Calculated properties

LiScS2 (R-3m), Sb substituting for S, 1 in 14
functional: DFT (PBEsol)
remark: doubtful
theoretical maximum gap around the Fermi energy: 0.540 eV